Formula & Case & Functional & Remark & Distance from Zn to its nearest bonded S neighbour [Å] & Longest Zn–S bond length [Å] & d(Zn–Br_ads) [Å] \\
\hline
bare zinc-blende ZnS(110) & surface Zn atom (bonded to 3 S, and to Br of the adsorbate; 0.1 Å below the adsorbate-free surface's top heavy atom) beside reacted HBr (split into Br (on Zn) and H (on S)), 0.82 nm⁻² coverage & r2SCAN+rVV10 & other products may be lower & 2.31 & 2.38 & 2.43 \\